First-principles data

When a dangling bond of Ge3≡Ge• type near the Ge(110)/GeO2 interface (at a depth of 0.7 Å in the Ge from interface 2) is calculated with r2SCAN (remark: one site in one model; shallow levels aren't counted), the stable defect charge state q from VBM to CBM of Ge is -1 e.